First-principles data

According to r²SCAN + T-matrix and Boltzmann transport, Cr_Si in beta-SiC (charge state +1, 1 unpaired electron, free-carrier scattering neglected, defect concentration 1 × 10²⁰ cm⁻³) (remark: this method missed its lab check on dopants that give free carriers; the defect's scattering is probably a little low; leaves out scattering by the defect's spin or reorientation) has a mean phonon scattering rate at 2 THz due solely to defect-induced IFC changes of 0.078 ns⁻¹, a mean phonon scattering rate at 3 THz due solely to defect-induced IFC changes of 0.41 ns⁻¹, a mean phonon scattering rate at 4 THz due solely to defect-induced IFC changes of 1.3 ns⁻¹, a mean phonon scattering rate at 6 THz due solely to defect-induced IFC changes of 7.0 ns⁻¹, a mean phonon scattering rate at 8 THz due solely to defect-induced IFC changes of 46 ns⁻¹ and a mean phonon scattering rate at 12 THz due solely to defect-induced IFC changes of 50 ns⁻¹. At the r²SCAN + T-matrix and Boltzmann transport level, Be_Ga in ZnInGaO4 [R3m] (ordered host, 1×10²⁰ defects per cm³ in charge state -1, excluding free-carrier scattering) (remark: this method missed its lab check on dopants that give free carriers; the defect's scattering is probably a little low; the real, disordered material conducts heat much less well) shows a mean phonon scattering rate at 1 THz due solely to defect-induced IFC changes of 0.29 ns⁻¹ and a mean phonon scattering rate at 1.5 THz due solely to defect-induced IFC changes of 1.9 ns⁻¹. At the PBEsol (partly with r²SCAN force constants) + T-matrix and Boltzmann transport level, Mo_i in cubic BAs [F-43m] (neutral, defect concentration 1 × 10²⁰ cm⁻³) (remark: the same calculation in r2SCAN missed its lab check; from a small supercell, whose images affect the defect strongly; the force constants are rough) shows a mean phonon scattering rate at 1.5 THz due solely to defect-induced IFC changes of 1.4 ns⁻¹, a mean phonon scattering rate at 2 THz due solely to defect-induced IFC changes of 6.6 ns⁻¹, a mean phonon scattering rate at 3 THz due solely to defect-induced IFC changes of 200 ns⁻¹, a mean phonon scattering rate at 4 THz due solely to defect-induced IFC changes of 140 ns⁻¹, a mean phonon scattering rate at 6 THz due solely to defect-induced IFC changes of 140 ns⁻¹ and a mean phonon scattering rate at 8 THz due solely to defect-induced IFC changes of 100 ns⁻¹. At the PBEsol (partly with r²SCAN force constants) + T-matrix and Boltzmann transport level, interstitial Fe in BN [F-43m] (charge -1, 1 unpaired electron, no free-carrier scattering, 1e20 defects/cm³) (remark: the same calculation in r2SCAN missed its lab check on dopants that give free carriers; the defect's scattering is probably a little low; leaves out scattering by the defect's spin or reorientation; from a small supercell, whose images affect the defect strongly; sensitive to a small gap between the defect's levels) shows a mean phonon scattering rate at 3 THz due solely to defect-induced IFC changes of 1.9 ns⁻¹, a mean phonon scattering rate at 4 THz due solely to defect-induced IFC changes of 9.2 ns⁻¹, a mean phonon scattering rate at 6 THz due solely to defect-induced IFC changes of 310 ns⁻¹, a mean phonon scattering rate at 8 THz due solely to defect-induced IFC changes of 240 ns⁻¹, a mean phonon scattering rate at 12 THz due solely to defect-induced IFC changes of 220 ns⁻¹ and a mean phonon scattering rate at 16 THz due solely to defect-induced IFC changes of 210 ns⁻¹.